DFT results

the SrTlO2Br(010) surface [P2_1/m, monoclinic] (8.7 Å film) was studied in PBEsol+D3(BJ), where its calculated smallest direct gap equals 2.104 eV.

Within DFT-HSE06, a bismuth-for-sulfur substitution (Bi_S) in CuIn3P2S2 [P-4m2, tetragonal] (1 in 8) is found to have a calculated gap between filled and empty levels of 0.000 eV.

AuCu4 [I4/m, tetragonal] was studied in DFT (LDA), where its calculated band gap equals 0.00 eV.

Within DFT-r2SCAN, a neutral O vacancy (3-fold site) in MnWO4 [Cmcm] (36-atom cell, from the pure elements) (remark: not the ground state) is found to have a formation energy of 5.59 eV.

A neutral magnesium vacancy defect (Vac_Mg) (site 2 of 2) in Mg2HfSnO6 [R3, rhombohedral] (40-atom cell) was studied in MGGAC, where its calculated widest gap near the Fermi level equals 4.528 eV and its calculated gap between filled and empty levels equals 0.361 eV.

Within DFT-PBEsol, the neutral zirconium self-interstitial (Zr_i) in HfZrTiPd4As4 [P1, triclinic] (33-atom cell, from the pure elements) is found to have a formation energy of -1.78 eV.

Within DFT-PBEsol, a germanium-for-gallium substitution (Ge_Ga) in Mn2IrGa [P4/mmm, tetragonal] (1 in 8) (remark: not the ground state) is found to have a net spin moment of the cell of 41.26 μB and a largest spin moment on one atom of 2.473 μB.

Within DFT-PBEsol, a copper-for-gold substitution (Cu_Au) (site 1 of 2) in BaLaAu4 [I-4m2, tetragonal] (1 in 20) is found to have a density of states within about 0.4 eV of the Fermi level of 0.523 states/eV per atom.

Cd2Hg4Zn6Te5Se7 [C2, monoclinic] was studied in DFT-r2SCAN, where its formation energy equals -0.53 eV/atom.

Within vdW-DF2, the (010) face of Rh2O3(II) (5.2 Å film) (remark: doubtful: it includes the strain energy of another functional's geometry) is found to have a surface energy of 1.57 J/m2.

An antimony-for-bismuth substitution (Sb_Bi) in Cu4Sn3Bi [Pmm2, orthorhombic] (1 in 4) was studied in DFT-r2SCAN, where its density of states within about 0.4 eV of the Fermi level equals 0.345 states/eV per atom.

the Cr2GaC(11-20) surface [R-3m, rhombohedral] (8.5 Å film) was studied in DFT-PBEsol (remark: doubtful: differences from other cells or methods may come from unequal k-meshes, smearings or other settings), where its largest spin moment on one atom equals 2.037 μB.

Sc4FeRuPd2 [P4/mmm, tetragonal] was studied in SCAN (remark: doubtful: it includes the strain energy of another functional's geometry), where its energy of mixing from Sc2RuPd and Sc2FePd in the P4/mmm structure equals 4.513 meV/atom.

Within DFT (LDA), a neutral palladium vacancy defect (Vac_Pd) in PbPdO2 [Imma, orthorhombic] (32-atom cell) is found to have a density of states within about 0.4 eV of the Fermi level of 0.351 states/eV per atom.

Within DFT-r2SCAN, the (010) surface of InBiS2 [P21/m] (11.1 Å film) is found to have an electron affinity of 4.61 eV.

ZrRhIn [Amm2] was studied in MVS, where its calculated band gap equals 0.00 eV.